First-principles data

bare monoclinic HfO2(001), surface Hf atom (bonded to 6 O, and to O of the adsorbate; 1.1 Å below the adsorbate-free surface's top heavy atom) beside intact adsorbed H2O, coverage 0.95 per nm² by HSE06 ΔSCF on r2SCAN+rVV10 geometries (remark: its lab check passed, but had no case like this; the surface is metastable, as it has a lower form; at best metastable, as a reacted form is lower; less sure for a transition metal in a compound) → core-level Hf 4f7/2 binding-energy shift (relative to the substrate's own line) 0.15 eV